PET-OMat-S+D3(BJ) (machine-learned potential) gives Sc3In2N5 (scandium indium nitride) (R-3m) (-3.6% uniaxial strain along [0001]) a volume per atom of 11.6 Å³ per atom. WC gives NaCuO2 (sodium copper oxide) (Cmc21) (remark: doubtful: it includes the strain energy of another functional's geometry) an energy relative to the Cmcm phase of 52.06 meV per atom. WC gives Sr3Hf2SnO9 (strontium hafnium tin oxide) (P-3m1) (+1.6% biaxial strain in the (0001) plane, other dimensions held) a theoretical minimum direct energy gap of 4.128 eV. PBE gives GaAlN2 (gallium aluminum nitride) (P3m1) an electron effective mass of 0.24 m0. PBEsol predicts that KHgAs3O6 (R3) has a theoretical minimum direct energy gap of 1.745 eV. MACE-MPA-0 (machine-learned potential) predicts that PdNi3Ge2Si2 (Pm) has a volume per atom of 13.5 Å³ per atom. PBEsol predicts that Mg6ZnO7 (magnesium zinc oxide) (C2/m) (-0.5% biaxial strain in the (100) plane) has a hole effective mass mh* harmonically averaged over directions of 1.316 m0, a strain energy Es of 0.658 meV per atom and a direction-averaged in-plane stress σip (positive for tension) of -1.940 GPa. LDA predicts that GaAl2As2Sb (P3m1) (remark: without LO-TO splitting) has a highest Γ-point phonon frequency of 370 cm⁻¹. PBE gives Ga7P4As2Sb (R3m) (-0.75% uniaxial strain along [0001]) an average Poisson strain of 0.136 %. PBEsol predicts that an atomically thin sheet of HfTaS2Te2 has a density of electronic states g(E) within roughly 0.2 eV on either side of the Fermi level of 0.519 states/eV per atom. PBEsol gives RuIrGeSi (P21) a volume per atom of 13.9 Å³ per atom. PBEsol gives Cu2Co2AsSb (P4mm) (+0.75% uniaxial strain along [110]) a magnetic moment of 0.01 μB per atom.